nickel disilicide (NiSi2), (311) slab, ~15 Å thick, outermost Si replaced by Al
functional: LDA
theoretical band gap E_g: 0.00 eV

Co2Ga8Mn (Cmmm, orthorhombic)
functional: PBEsol
theoretical band gap E_g: 0.00 eV